Computed values

Formula	Symmetry	System	Functional	Remark	Result
WCrO4	Cmmm	+1.5% uniaxial strain along [001], other dimensions held	RPBE	-	density of states within about 0.4 eV of the Fermi level 0.197 states/eV per atom; largest spin moment on one atom 2.688 μB
carbon bisulfide	Ima2	-	DFT (PBEsol)	-	energy of formation 0.55 eV per atom
zinc tetraphosphide	P2_1/c	-	DFT (PBEsol)	-	bulk modulus 68 GPa
AlB3As4	P-43m	(001) plane strained biaxially by -4.5%, remaining dimensions unchanged	DFT (PBEsol)	-	mean distance to the nearest neighbour 2.088 Å; shortest distance from Al to its first shell of neighbours 2.261 Å; longest distance from Al to its first shell of neighbours 2.261 Å
La2FeAlO6	C2/m	-	SCAN	-	calculated band gap 1.48 eV
HfTiO4	P21	-0.5% uniaxial strain along [100]	DFT (PBE)	-	energy relative to the unstrained cell 0.237 meV/atom; uniaxial stress, positive in tension -1.145 GPa
WMo2	Fmmm	under uniaxial strain of +2% in the [001] direction, other dimensions fixed	DFT-LDA	-	density of states within about 0.2 eV of the Fermi level 0.555 states/eV per atom; mean Fermi velocity 7.674 10⁵ m/s
ScAgTi2O6	I-42m	-	r2SCAN meta-GGA	-	lattice constant a 5.268 Å; lattice constant c 7.797 Å; density 5.288 g/cm³; mean distance to the nearest neighbour 2.034 Å
TiMoN2	P-6m2	-	DFT (PBE)	-	density of states within about 0.2 eV of the Fermi level 0.341 states/eV per atom; mean Fermi velocity 2.043 10⁵ m/s
Cd3SeTe2	P3m1	-0.5% uniaxial strain along [1-100]	DFT (PBE)	doubtful: the gap is so narrow that the bands may be inverted	mean electron mass 0.04 electron masses
ScInAl2O6	P-3m1	-	DFT (PBEsol)	-	hole mass (harmonic mean over directions) 1.553 m_e; shear modulus (Hill average) 97.21 GPa; Young's modulus (Hill average) 251.2 GPa; elastic constant C11 311.6 GPa; elastic constant C12 150.3 GPa
InLiO	P4/mmm	-0.8% biaxial strain in the (110) plane	r2SCAN meta-GGA	-	density of states within about 0.2 eV of the Fermi level 0.117 states/eV per atom